Compound; System; Theory; Remark; V(r = 0.7 Å) [eV]; V(r = 0.8 Å) [eV]; V(r = 0.9 Å) [eV]; V(r = 1 Å) [eV]; V(r = 1.1 Å) [eV]; V(r = 1.2 Å) [eV]
neutral Se atom interacting with a neutral Nb atom in vacuum; lowest-energy electronic solution found, vs. two non-interacting atoms; scalar-relativistic ωB97M-V; not checked against measurements; 660.1; 405.9; 259.9; 169.0; 110.5; 72.53